Simulation summary

## ZnTe (space group F-43m), interstitial Mn
DD-RSH-CAM results
distance between Mn and its nearest neighbor Zn in the +2 charge state: 2.84 Å